DFT results

Q: What does transition-state theory on r2SCAN+rVV10 give for the reaction SiCl4 → SiCl3* + Cl* (dissociative adsorption) on bare Si(100), with buckled dimers (p(2×2)) (simulation cell of area 1.18 nm²) (remark: this method missed its lab check on barriers)?
A: The base-10 logarithm of the forward reaction rate (s⁻¹ per vacant site) for the gaseous reactant at 1 Torr and 100 °C is 3.3, the base-10 logarithm of the forward reaction rate (s⁻¹ per vacant site) for the gaseous reactant at 1 Torr and 200 °C is 3.0, the base-10 logarithm of the forward reaction rate (s⁻¹ per vacant site) for the gaseous reactant at 1 Torr and 300 °C is 2.8, the base-10 logarithm of the forward reaction rate (s⁻¹ per vacant site) for the gaseous reactant at 1 Torr and 400 °C is 2.6, the base-10 logarithm of the forward reaction rate constant (s⁻¹) from the adsorbed complex at 100 °C is 9.0 and the base-10 logarithm of the forward reaction rate constant (s⁻¹) from the adsorbed complex at 200 °C is 9.7.